{"compound": "ordered Hf0.75Ti0.25S2", "space_group": "P2/m, No. 10", "method": "rev-vdW-DF2", "energy of formation [eV/atom]": -1.7}
{"compound": "CoNiPt", "space_group": "P3m1, No. 156", "method": "PET-OMat-S (machine-learned potential)", "energy of formation [eV/atom]": 0.0}
{"compound": "ordered Sn0.25Ge0.5Si0.25O2", "space_group": "Pm, No. 6", "method": "MACE-MPA-0+D3(BJ) (machine-learned potential)", "energy of formation [eV/atom]": -2.1}
{"compound": "TiCrBr6", "system": "sheet", "method": "DFT (PBE)", "remark": "doubtful: it includes the strain energy of another functional's geometry", "energy of formation [eV/atom]": -1.1}
{"compound": "O2Zr", "space_group": "Pnma, No. 62", "method": "MACE-MPA-0 (machine-learned potential)", "energy of formation [eV/atom]": -3.4, "experiment": "O2Zr (monoclinic, P21/c): formation enthalpy -1100.6 kJ/mol (298 K)"}
{"compound": "ordered Cd0.8Hg0.2Te0.2Se0.8", "space_group": "Cm, No. 8", "method": "PET-OMat-S+D3(BJ) (machine-learned potential)", "energy of formation [eV/atom]": -0.4}
{"compound": "LuS2Se2Ta", "space_group": "Pm, No. 6", "system": "two-dimensional (2D) nanosheet, 1-layer-thick film", "method": "DFT-LDA", "remark": "doubtful: it includes the strain energy of another functional's geometry", "energy of formation [eV/atom]": -1.2}
{"compound": "ordered Mg0.5Zn0.5O", "space_group": "Pmmn, No. 59", "method": "MACE-MPA-0 (machine-learned potential)", "energy of formation [eV/atom]": -2.1}